DFT results

Formula & Symmetry & System & Functional & Surface energy σ [J/m2] \\
\hline
Cd6 Sb2 Te4 Zn1 & P2$_1$/c, #14 & (0 0 1)-oriented surface & r2SCAN+rVV10 & 0.47 \\
Al1 Pd2 & I4/mmm, #139 & (1 0 3)-oriented surface & r²SCAN & 1.56 \\